- monoclinic ZrO2 (P21/c), Mo on Zr's site, charge 0, spin 1, about C1 symmetry, nucleus: Mo with 7 O at 2.02 to 2.21 Å, part of the defect and with the most spin: DD-PBE0 on HSE06 geometries (remark: transition-metal guests' couplings missed their lab check; the orbital term is left out, and may be large) A_iso(⁹⁵Mo) 90.6 MHz, molybdenum-95 axial hyperfine coupling b (A∥ = a + 2b) -9.31 MHz